DFT results

PBEsol ΔSCF on r2SCAN+rVV10 geometries predicts that a surface O atom (bonded to Si, and to Hf of the adsorbate; accepting an H bond from O; 0.4 Å above the adsorbate-free surface's top heavy atom) beside reacted HfCp(NMe2)3 (turned into C11H25HfN3 (with H2 from the slab, on O)) on (0001)-oriented crystalline SiO₂ (α-quartz) with 9.7 geminal surface hydroxyls per nm² (θ = 0.70 nm⁻²) (remark: its lab check passed, but had no case like this; other products may be lower) has a BE(O 1s) relative to E_vac of the surface prior to adsorption (single-line experimental calibration) of 536.61 eV and a XPS chemical shift of O 1s from the substrate component of -1.37 eV.

r2SCAN ΔSCF on r2SCAN+rVV10 geometries predicts that an O atom (bonded to 2 H, and to Ga of the surface; donating an H bond to O) of intact adsorbed H2O on OH-terminated amorphous InGaZnO₄ (6.9 OH nm⁻²) (θ = 0.86 nm⁻²) (remark: its lab check passed, but had no case like this; one small patch, and a learned potential made the glass; the surface is metastable, as it has a lower form) has a BE(O 1s) relative to E_vac of the surface prior to adsorption (single-line experimental calibration) of 537.72 eV, a XPS chemical shift of O 1s from the substrate component of 3.18 eV, an initial-state O 1s chemical shift referenced to the substrate signal of 1.26 eV and a final-state term of ΔEB(O 1s) relative to the substrate peak of 1.92 eV.

r2SCAN ΔSCF on r2SCAN+rVV10 geometries gives a surface O atom (bonded to Hf, and to Mo of the adsorbate; accepting an H bond from O; level with the adsorbate-free surface's top heavy atom) beside the adsorbed product of the step O-H* + Mo(NtBu)2(NMe2)2 → O-Mo(NtBu)2(NMe2)* + HNMe2 on OH-terminated m-HfO₂(1̄11) (terminal OH: 2.3 nm⁻², bridging OH: 2.3 nm⁻²) (θ = 0.76 nm⁻²) (remark: its lab check passed, but had no case like this; the product may have lower forms) a BE(O 1s) relative to E_vac of the surface prior to adsorption (single-line experimental calibration) of 535.15 eV, a XPS chemical shift of O 1s from the substrate component of -0.06 eV, an initial-state O 1s chemical shift referenced to the substrate signal of 0.28 eV and a final-state term of ΔEB(O 1s) relative to the substrate peak of -0.34 eV.

PBEsol ΔSCF on r2SCAN+rVV10 geometries gives a surface O atom (bonded to H and 2 Al; donating an H bond to O; 2.5 Å below the adsorbate-free surface's top heavy atom) beside intact adsorbed TaF5 on OH-terminated amorphous Al₂O₃ (7.2 OH nm⁻²) (θ = 0.90 nm⁻²) (remark: its lab check passed, but had no case like this; one small patch, and a learned potential made the glass; the surface is metastable, as it has a lower form; a bond of the surface opens) a BE(O 1s) relative to E_vac of the surface prior to adsorption (single-line experimental calibration) of 538.12 eV and a XPS chemical shift of O 1s from the substrate component of 2.08 eV.

HSE06 ΔSCF predicts that the mean line of the regular O atoms inside the orthorhombic HfO2 in a stack of layer of (100)-oriented o-HfO₂ with an amorphous SiO₂ underlayer (remark: one small model of the interface) has a core-level O 1s binding energy (from the valence band maximum of orthorhombic HfO2, calibrated to one measured line) of 527.34 eV.

PBEsol ΔSCF on r2SCAN+rVV10 geometries gives a surface O atom (bonded to 3 Zr, and to Hf of the adsorbate; 0.9 Å below the adsorbate-free surface's top heavy atom) beside the adsorbed product of the step O-Hf(C5H5)(NMe2)2* + H2O → O-Hf(C5H5)(NMe2)(OH)* + HNMe2 (earlier: HfCp(NMe2)3 binds at O-H and loses NMe2 as HNMe2) on hydroxylated (1̄11) face of monoclinic-phase ZrO₂ bearing 4.5 bridging OH groups per square nanometer (θ = 0.75 nm⁻²) (remark: its lab check passed, but had no case like this; the product may have lower forms) a BE(O 1s) relative to E_vac of the surface prior to adsorption (single-line experimental calibration) of 534.87 eV and a XPS chemical shift of O 1s from the substrate component of 0.04 eV.